Simulation summary

* parallel bilayer of Bi2Se3 on InSe with its upper layer shifted 1/6 of the cell's long diagonal from AbbA AbCaB stacking, sites lettered from the bottom, anions in capitals, strained to a common lattice, AbbA BcAbC is at 1/3: r2SCAN+rVV10 (remark: not checked against measurements) energy relative to AbbA BcAbC stacking 61.58 meV per unit cell, vdW gap d_vdW (atomic plane to atomic plane) 3.458 Å, electrostatic potential difference (vacuum above minus vacuum below) -18.1 mV